Task: estimate the MVS result for AuSn2Bi [R3m].
Answer: density of states within about 0.2 eV of the Fermi level 0.513 states/eV per atom and mean Fermi velocity 9.079 10⁵ m/s

Q: What does r2SCAN give for FeZn2 [Cmcm]?
A: The density of states within about 0.2 eV of the Fermi level is 0.313 states/eV per atom, the spin polarisation near the Fermi level is -13.85 % and the largest spin moment on one atom is 2.739 μB.

Q: What does vdW-DF give for a (11-20)-oriented surface of Co4 Cu1 Ni1 [P3m1] (7.4 Å film)?
A: The density of states within about 0.2 eV of the Fermi level is 1.104 states/eV per atom, the spin polarisation near the Fermi level is -75.43 % and the largest spin moment on one atom is 1.897 μB.

Q: What does HSE06 give for a (11-20)-oriented surface of Cu2 Pd1 Y4 Zn1 [R-3m] (9.8 Å film)?
A: The density of states within about 0.2 eV of the Fermi level is 0.699 states/eV per atom.

Q: What does BLYP give for Ca1 La2 Te3 [P-3m1]?
A: The density of states within about 0.2 eV of the Fermi level is 0.554 states/eV per atom.

Task: estimate the LDA result for the (100) surface of Np2Rh2In [P4/mbm] (3.7 Å film).
Answer: density of states within about 0.2 eV of the Fermi level 3.893 states/eV per atom and spin polarisation near the Fermi level 85.20 %

Task: estimate the rVV10 result for a 2D form of Ta1 Te8 Zr3 [R-3m] (1 layer) (remark: doubtful).
Answer: density of states within about 0.2 eV of the Fermi level 0.403 states/eV per atom

Q: What does HSE06 give for a (001)-oriented surface of B3 C1 V3 [Cmcm] (4.4 Å film)?
A: The density of states within about 0.2 eV of the Fermi level is 0.339 states/eV per atom.

Q: What does HSE06 give for a (110)-oriented surface of ordered W₀.₁Mo₀.₉ [P4/mmm] (6.6 Å film) (remark: doubtful)?
A: The density of states within about 0.2 eV of the Fermi level is 0.575 states/eV per atom.

Q: What does HSE06 give for a sheet of Zr2TiMoSe8 [C2/m] (1 layer) (remark: doubtful)?
A: The density of states within about 0.2 eV of the Fermi level is 0.424 states/eV per atom.

Task: estimate the r2SCAN result for a (110)-oriented surface of Mo4 Nb5 Ru1 [P4/mmm] (9.0 Å film).
Answer: density of states within about 0.2 eV of the Fermi level 0.790 states/eV per atom

Q: What does r2SCAN give for a (100)-oriented surface of O1 Pd1 Sc3 [I4/mcm] (6.0 Å film)?
A: The density of states within about 0.2 eV of the Fermi level is 0.856 states/eV per atom.